Computed values

Cs2ScInI6 in Fm-3m by r2SCAN+rVV10 → ρ 4.34 g/cm^3, decomposition energy (negative if stable) 45 meV per atom, cohesive energy Ec 3.10 eV/atom
Hf2SnO6 in Cmmm by an optimally tuned hybrid (PBE-based, with a spin-orbit correction) → calculated Eg^dir − Eg (optimally tuned hybrid) 0.00 eV
LiSb3O8 in C2/m by DFT (LDA) → ρ 6.21 g/cm^3
Cu2Be7Te8 in Imm2 by hybrid DFT (HSE06) → calculated band gap 1.5 eV
Y2NCl3 in C2/m by DFT (PBE) → magnetic moment 0.0 μ_B/atom
LaTiTaO6 in C2 by hybrid DFT (HSE06) → calculated band gap 5.2 eV
Ba2MnTeO6 in Fm-3m by r2SCAN+U+rVV10 → magnetic moment 0.0 μ_B/atom
Tl3NbSe4 in I-43m by HSEsol → formation enthalpy -0.6 eV/atom